{"compound": "ordered InP0.5Sb0.5(10-10) surface", "space_group": "P-3m1", "system": "3.4 Å thick", "method": "r2SCAN+D3(BJ)", "work function Φ [eV]": 4.60}
{"compound": "Au9CuIn2 intermetallic", "space_group": "P4/mmm", "system": "Ag_Au (site 4 of 4), 1 out of 18", "method": "SOGGA11", "N(E) within ~0.4 eV of E_F [states/eV per atom]": 0.314}
{"compound": "La4PdNi intermetallic", "space_group": "P4/mcc", "system": "neutral v_La, 24-atom simulation cell", "method": "HSE06 hybrid DFT", "N(E) within ~0.4 eV of E_F [states/eV per atom]": 0.892}
{"compound": "ordered SnTe0.75Se0.25", "space_group": "Pm-3m", "method": "mBEEF", "V/N [Å³/atom]": 30.7}
{"compound": "CuAl5", "space_group": "Pmmm", "system": "(110) surface, 6.7 Å film", "method": "DFT (PBEsol)", "N(E) within ~0.2 eV of E_F [states/eV per atom]": 0.472}
{"compound": "Al5GaN4P2", "space_group": "P3m1", "method": "M05", "calculated widest band gap in the vicinity of the Fermi level [eV]": 1.053, "calculated energy gap between occupied and unoccupied states [eV]": 1.053}
{"compound": "ordered GaP0.875As0.125", "space_group": "Fmm2", "system": "Se_P (site 3 of 3), 1 out of 14", "method": "r2SCAN+SOC", "remark": "doubtful", "substitutional energy [eV]": 0.93}
{"compound": "Pd9CuBi2 intermetallic", "space_group": "P4/mmm", "system": "Pb_Bi, 1 out of 4", "method": "DFT (PBEsol)", "N(E) within ~0.4 eV of E_F [states/eV per atom]": 0.729}
{"compound": "PbGe5Se6", "space_group": "P-62m", "method": "PET-OMat-S (machine-learned potential)", "bulk modulus K [GPa]": 44}
{"compound": "titanium vanadium nitride (TiVN)", "space_group": "P21/c", "method": "DFT-LDA", "remark": "doubtful: it includes the strain energy of another functional's geometry", "formation enthalpy [eV/atom]": -1.41}
{"compound": "TaPt4", "space_group": "I4/m", "system": "(110) surface, 13.3 Å film", "method": "r2SCAN+SOC", "calculated band gap [eV]": 0.00}
{"compound": "FePt3Ga intermetallic", "space_group": "C2/c", "system": "(100) face, 8.7 Å thick", "method": "HISS", "work function Φ [eV]": 5.03}